First-principles data

Compound; Symmetry; Method; Theoretical density [g/cm³]; Atomisation energy per atom [eV/atom]; N(E_F) [per eV per atom]; measured
V10Ge3Si3; Fmm2; r²SCAN+rVV10; 6.40; 5.27; 0.52; -
LiC; R-3m, No. 166; r2SCAN; 1.80; 4.48; 0.008; LiC (orthorhombic, Immm): density = 1.3 g/cm³